1. Nb₂Mn₃Si [#194]: DFT (PBEsol) density of electronic states g(E) within roughly 0.4 eV on either side of the Fermi level 1.063 states/eV per atom, spin polarisation near the Fermi level 44.15 %, Hill shear modulus 105.4 GPa, Hill Young's modulus E_H 275.9 GPa, elastic stiffness coefficient c11 379.0 GPa, elastic stiffness coefficient c12 190.7 GPa
2. TeSeO₄ [#46]: DFT (PBEsol) photon energy at which the absorption coefficient reaches 10 μm⁻¹ 2.920 eV, reflectivity at 589 nm 18.48 %, index of refraction at 589 nm 2.508, optical constant k at λ = 589 nm 0.000, index of refraction at 193 nm 1.955, optical constant k at λ = 193 nm 1.362
3. Pd9Al2Bi [P4/mmm], Cu substituting for Pd (site 1 of 4), 1 in 36: hybrid DFT (HSE06) substitution energy E_sub 0.48 eV
4. B20 iron monosilicide, copper-on-iron substitution, 1/16 substitution: DFT (PBEsol) unit-cell edge length a 4.412 Å, mean distance between the dopant and its 13 nearest neighbours 2.546 Å, ΔV/V (per-atom volumes) 0.598 %
5. Au₁₃Ag₃ [#38], lithium-on-silver substitution (next to 2 Ag and 10 Au), 1/6 substitution: r²SCAN+SOC (remark: doubtful) density of electronic states g(E) within roughly 0.4 eV on either side of the Fermi level 0.269 states/eV per atom
6. GeTe [P212121], sheet, 2 layers: rev-vdW-DF2 theoretical smallest direct gap 0.978 eV
7. TiNiCo₂Al₁₀ [#139]: DFT-LDA density of electronic states g(E) within roughly 0.4 eV on either side of the Fermi level 0.424 states/eV per atom
8. Nb₄AlB [#124]: MACE-MPA-0 (machine-learned potential) (remark: without LO-TO splitting) ω_max(Γ) 519 cm^-1